amorphous indium-gallium oxide (1:2 In:Ga), Ga atom (neighbours O at 1.81, 1.83 and 1.88 Å; H at 1.66 Å; nearest metal Ga at 3.04 Å; 1.66 Å from the defect) at an O vacancy holding one H (charge +1; as H on metal; the missing O was bonded to 2 In and 1 Ga; nearest metals Ga at 1.9 Å, In at 2.2 Å, In at 2.4 Å, Ga at 3.0 Å and Ga at 3.4 Å) by LAK on r²SCAN geometries (remark: such values missed their lab check; a learned potential made the glass) => C_Q(⁷¹Ga) 20.2 MHz, EFG tensor asymmetry 0.49
isolated neutral H–Ge atom pair, lowest-energy state found, zero impact parameter, as a function of c.m. collision energy by scalar-relativistic CCSD(T) (remark: not checked against measurements) => distance of closest approach at 1000 eV 0.1647 Å, distance of closest approach at 3000 eV 0.0843 Å
wurtzite GaN with Ca on 25% of the cation sites and Sn on 25% of the cation sites, stress-free, one quasi-random Ga24Ca12Sn12N48 cell, single domain by r²SCAN (remark: not checked against measurements; the gap is narrow, which makes responses unsure) => elastic stiffness C11 216 GPa, elastic stiffness C12 105 GPa, elastic stiffness C13 94 GPa, elastic stiffness C33 212 GPa, elastic stiffness C44 59 GPa
anosovite-type tantalum(V) nitride, Ru interstitial by DD-RSH-CAM (remark: a lower state may be missing; less sure for a partly filled d or f shell; a charge may not be stable; an unsure finite-size correction; this method missed its lab check) => (+5/+4) CTL above the VBM 0.17 eV, (+5/+4) CTL below the CBM 2.13 eV
N_O defect in a-In-Zn-O (In/Zn = 1/1), averaged across sites by HSE06 (remark: a learned potential made the glass; not checked against measurements, and a related check on crystals missed; a single hole may be bound too weakly) => (+1/0) CTL below the CBM 0.47 eV, (0/-1) CTL below the CBM 0.49 eV, (+1/0) CTL above the VBM 1.50 eV, (0/-1) CTL above the VBM 1.48 eV
zincblende Si0.5Ge0.5, H-vacancy pair (H(i)–Vac(Si)), an ordered alloy, charge -2, spin 1/2, about Cs symmetry, nucleus: Si with 4 Ge at 2.40 Å, 6.19 Å from the atom with the most spin, mean of 2 alike by HSE06 (remark: the isotropic part lacks core polarization) => smallest-magnitude principal value of the ²⁹Si hyperfine tensor -5.69 MHz, middle principal silicon-29 HFC value by magnitude -5.98 MHz, ²⁹Si principal hyperfine coupling constant of largest magnitude -8.76 MHz
the gas-phase dissociative ionization e⁻ + Hf(NMe2)2(NEtMe) → Hf(NMe2)2⁺ + NEtMe + 2 e⁻ by B2GP-PLYP-D3(BJ)//ωB97X-D3(BJ) (remark: not checked against measurements) => 0 K thermochemical limit for the reaction 9.49 eV
perovskite SrTiO3 with 1 Ba for Sr in 4 formula units, (111) film at -2% biaxial strain, space group Pm, pseudocubic axes a ≤ b ≤ c, single domain at 0 K and fixed strain by r²SCAN+rVV10 with PBEsol's Born charges and ε∞ (remark: this method missed its lab check; a very soft mode makes the permittivity uncertain normal to the film; functionals disagree on how polar it is; for one orientation of the dopants; the cell is polar, so this may be a frozen ferroelectric's response; omits the quantum motion that keeps real SrTiO3 non-polar) => average total (electronic + ionic) dielectric constant 339, static dielectric constant perpendicular to the film 550, static εr (E ∥ a) 339, static relative permittivity along the b axis 340, static permittivity parallel to the c axis 340
transfer of one H atom from adsorbed C6H6 to the Mo(110) surface to leave adsorbed cyclo[CCHCHCHCHCH] by r²SCAN+rVV10//rev-vdW-DF2 (remark: not checked against measurements) => surface reaction energy ΔE, each adsorbate in its own cell 0.07 eV
a-SiC:H (42 at.% H, Si40C44H60), reaction Si-H + HCl → Si-Cl + H2 of one molecule with one Si-H bond, at one 1.49 Å bond picked for a low transition state, with the attacked Si bonded to 1 H and 3 C, and the leaving H to 1 Si, with the molecule beside it, before it reacts by r²SCAN+rVV10 (remark: the glass is a bond-switching model) => distance of the departing hydrogen atom from the attacked silicon atom 1.49 Å, d(Si–Cl) between the attacked atom and the Cl from the molecule 3.60 Å, d(Cl_molecule–H_transferred) 1.32 Å, r(H···H) between the transferring and leaving atoms 3.37 Å
GaAs (F-43m), slip by 1/2[1-10] on (111), in the shuffle set by PBEsol on r²SCAN geometries (remark: not checked against measurements) => unstable stacking fault energy γ_usf with relaxation only normal to the slip plane 1150 mJ/m²
Cu (Fm-3m), free-standing 4.95 nm thick (111) film, 24 atomic layers, 300 K, current along [10-1] by r²SCAN (remark: not checked against measurements) => ballistic conductance per unit width at E − EF = -0.2 eV 72.9 G₀/nm, ballistic conductance per unit width at E − EF = -0.1 eV 73.2 G₀/nm, ballistic conductance per unit width at E − EF = +0.1 eV 74.2 G₀/nm, ballistic conductance per unit width at E − EF = +0.2 eV 74.2 G₀/nm
hydrogenated amorphous silicon carbonitride (a-SiCN:H, 39 at.% H, Si36N22C28H54 cell), reaction Si-C + HBr → Si-Br + H-C of one molecule with one Si-C bond, one representative site, d(Si–C) = 1.87 Å, attacked Si bound to 1 N + 3 C, leaving C to 2 H + 2 Si, ∠Si–C–X = 105°, 113°, 117° by PBE0-D3(BJ) on r²SCAN+rVV10 geometries (remark: the same calculation in r2SCAN+rVV10 missed its lab check on reaction energies; the glass is a bond-switching model) => ΔE_rxn (vs. free molecule + empty glass, negative = favourable) 0.16 eV
O3 adsorbed on hydroxylated monoclinic HfO2(-111), with 2.3 terminal OH and 2.3 bridging OH per nm², coverage 0.76 per nm², intact by r²SCAN+rVV10 => q_ads (Bader, net) -0.27 e, vacuum level shift ΔE_vac due to adsorption -0.13 eV
inward diffusion of N at the Ru(0001) surface, the most weakly bound atom of an adsorbed layer of 10.5 N atoms/nm² (6 per cell), with the others left on the surface, from its most stable site up to 2.15 Å deep to that 2.15 to 4.3 Å deep by RPBE on rescaled rev-vdW-DF2 geometries (remark: not checked against measurements) => Ea (overall, without ZPE) 1.58 eV
orthorhombic scandium monogermanide (Cmcm) by RPBE (remark: not checked against measurements) => ballistic conductance per unit area across the (111) plane 0.550 ×10¹⁵ S/m², average Sharvin conductance per unit area over all plane orientations 0.463 ×10¹⁵ S/m²